Computed values

When the gas-phase oxidative addition Ru(PhEt) + SiH4 → RuH(PhEt)(SiH3) (PhEt: ethylbenzene) is calculated with ωB97X-V, the Hirshfeld charge q_Ru in reactant 1 is 0.20 e. We ran ωB97X-D3(BJ) on the gas-phase reaction RuO4 + SiCl(OSiH3)3 → RuO3(OSi(OSiH3)3)Cl (second reactant: a molecular model of a chloride; surface modeled: silica) and found that its Hirshfeld charge q_Ru in reactant 1 is 1.07 e, its Si–Cl interatomic distance for the bond undergoing reaction in the second reactant is 2.06 Å, its MBO of the reacting Si–Cl bond in reactant 2 is 1.12 and its second reactant's Hirshfeld charge on the reaction-site silicon atom is 0.57 e. When the gas-phase oxidative addition Ru(C2H5)Cp(CO) + SiH2Cl2 → RuH(SiHCl2)(C2H5)Cp(CO) is calculated with ωB97X-D3(BJ), the Hirshfeld charge q_Ru in reactant 1 is 0.29 e, the Si–H interatomic distance for the bond undergoing reaction in the second reactant is 1.47 Å, the MBO of the reacting Si–H bond in reactant 2 is 0.94 and the net atomic charge of Si in the second reactant from Hirshfeld analysis is 0.35 e. We ran ωB97X-D3(BJ) on the gas-phase reaction RuO4 + Si(OOH)(OSiH3)3 → RuO3(OOSi(OSiH3)3)(OH) (second reactant: a molecular model of a hydroperoxide; surface modeled: silica) and found that its Hirshfeld charge q_Ru in reactant 1 is 1.07 e, its H–O interatomic distance for the bond undergoing reaction in the second reactant is 0.97 Å and its MBO of the reacting H–O bond in reactant 2 is 0.96. When the gas-phase oxidative addition Ru(dmbd)(CO)2 + SiH4 → RuH(SiH3)(dmbd)(CO)2 (dmbd: 2,3-dimethylbutadiene) is calculated with ωB97X-D3(BJ), the Hirshfeld charge q_Ru in reactant 1 is 0.30 e, the Si–H interatomic distance for the bond undergoing reaction in the second reactant is 1.48 Å, the MBO of the reacting Si–H bond in reactant 2 is 0.96 and the net atomic charge of Si in the second reactant from Hirshfeld analysis is 0.29 e. When the addition reaction RuOF<sub>4</sub> + HCl → Ru(OH)ClF<sub>4</sub> in the gas phase is calculated with ωB97X-D3(BJ), the Hirshfeld charge q_Ru in reactant 1 is 1.00 e, the H–Cl interatomic distance for the bond undergoing reaction in the second reactant is 1.28 Å and the MBO of the reacting H–Cl bond in reactant 2 is 0.99. When the gas-phase oxidative addition Ru(acac)2(CO) + NH3 → RuH(acac)2(NH2)(CO) (acac: acetylacetonate) is calculated with ωB97X-D3(BJ), the Hirshfeld charge q_Ru in reactant 1 is 0.49 e, the N–H interatomic distance for the bond undergoing reaction in the second reactant is 1.01 Å, the MBO of the reacting N–H bond in reactant 2 is 1.00 and the net atomic charge of N in the second reactant from Hirshfeld analysis is -0.33 e. We ran ωB97X-D3(BJ) on the gas-phase reaction Ru(C2H5)Cp(CO) + SiH3NHSiH3 → RuH(N(SiH3)2)(C2H5)Cp(CO) (second reactant: a molecular model of an imide bridge; surface modeled: silicon nitride) and found that its Hirshfeld charge q_Ru in reactant 1 is 0.29 e, its H–N interatomic distance for the bond undergoing reaction in the second reactant is 1.01 Å and its MBO of the reacting H–N bond in reactant 2 is 0.91. We ran ωB97X-V on the gas-phase oxidative addition of SiH<sub>4</sub> to Ru(C<sub>6</sub>H<sub>6</sub>) to form RuH(C<sub>6</sub>H<sub>6</sub>)(SiH<sub>3</sub>) and found that its Hirshfeld charge q_Ru in reactant 1 is 0.20 e.